Computed values

Crystal & Symmetry & System & Theory & Remark & Electron effective mass [mₑ] \\
\hline
vacancy-ordered double perovskite Rb2SeBr6 & Fm-3m, no. 225 & uniaxial strain ε = -1.2% along [111] & LAK & doubtful & 0.41 \\
ZnCuP2O7 & C2/c, no. 15 & - & r2SCAN meta-GGA & - & 1.79 \\
C18H4F4N4Se4 & P-1, no. 2 & constrained to the C18H4F4N4S4 lattice & rVV10 & - & 1.93 \\
ZnAg2SiTe4 & I-4, no. 82 & - & TASK & doubtful & 0.35 \\